Within PET-MAD-S 1.6 (machine-learned potential), Al2ScN3 (space group P3m1) (+4.5% axial strain along [1-100] at fixed cross-section) is found to have an E(ε) − E(0) of 21.27 meV atom⁻¹ and a stress along the uniaxial loading direction (positive for tension) of 12.68 GPa.
Within PET-OMAD-S (machine-learned potential), CsCl-type MgAg (uniaxial strain ε = -1.5% along [110]) is found to have an E(ε) − E(0) of 0.849 meV atom⁻¹ and a stress along the uniaxial loading direction (positive for tension) of -0.968 GPa.
Within rigid-ion Morse (force field), Sn2GeSiO8 (space group Pm) (+1.5% biaxial strain in the (001) plane) is found to have an E(ε) − E(0) of 5.246 meV atom⁻¹ and a mean in-plane stress (negative in compression) of 5.312 GPa.
MnCoNi2 (space group Pmmm) (+1% uniaxial strain along [001]) was studied in MEAM (force field), where its E(ε) − E(0) equals 0.650 meV atom⁻¹ and its stress along the uniaxial loading direction (positive for tension) equals 1.806 GPa.
Mg2ZnO3 (space group Immm) ((010)-plane biaxial strain: +1%) was studied in PBE, where its E(ε) − E(0) equals 1.433 meV atom⁻¹ and its mean in-plane stress (negative in compression) equals 2.501 GPa.
Within SevenNet-l3i5 (machine-learned potential), TiMoGe2 (space group P-6m2) ((0001)-plane biaxial strain: +0.8%) is found to have an E(ε) − E(0) of 0.890 meV atom⁻¹ and a mean in-plane stress (negative in compression) of 1.076 GPa.
ZrO2 (space group P42/nmc) (+2.4% uniaxial strain along [001], other dimensions held) was studied in PBEsol, where its E(ε) − E(0) equals 5.246 meV atom⁻¹ and its stress along the uniaxial loading direction (positive for tension) equals 6.600 GPa.
CuGaSe2 (space group P63/mmc) ((0001)-plane biaxial strain: -3%) was studied in MACE-MPA-0 (machine-learned potential), where its E(ε) − E(0) equals 12.45 meV atom⁻¹ and its mean in-plane stress (negative in compression) equals -3.013 GPa.